DFT results

Q: What does PET-OMat-S (machine-learned potential) give for SnSi5C4Ge2 (No. 156) (under uniaxial strain of -1.2% in the [1-100] direction)?
A: The V/N is 14.5 Å³ per atom.